crystal  space group  case  theory  result
Hf3C2N  I4/mmm  (001) surface, 6.9 Å film  PET-MAD-S 1.6 (machine-learned potential)  surface energy 2.0 J/m2
Zr3VC2N2  C2/m  -  PBE  volume 12 Å³/atom